r²SCAN+rVV10 predicts that CsAuThTe3 [Cmcm] has a magnitude of e²qQ/h at the Au site of 50.3 MHz and a highest zero-field quadrupole resonance frequency of the Au nuclei of 25.2 MHz.